First-principles data

| Compound | Space group | System | Functional | Remark | Result | measured |
|---|---|---|---|---|---|---|
| 4H-germanium | - | sheared by +4.5% between the [11-20] and [1-100] axes | r2SCANh | - | calculated smallest valence-to-conduction band gap at the same k-point 0.464 eV | - |
| Cd5Sc4Ti | P4/mmm | - | rev-vdW-DF2 | - | density of states N(E) averaged over approximately EF ± 0.2 eV 1.083 states/eV per atom; electron spin polarization in an energy window around EF 0.81 %; largest local spin magnetic moment μ_spin 0.673 Bohr magnetons | - |
| Ca2Lu3O8Sc | Cm | - | MS1 | doubtful: it includes the strain energy of another functional's geometry | formation energy -3.5 eV per atom | - |
| L12 Fe3Pt | Pm-3m | - | BEEF-vdW | - | C33 175.2 GPa; C44 51.49 GPa; largest local spin magnetic moment μ_spin 2.757 Bohr magnetons | ordered moment = 2.7 μB (ordered fcc, for Fe) |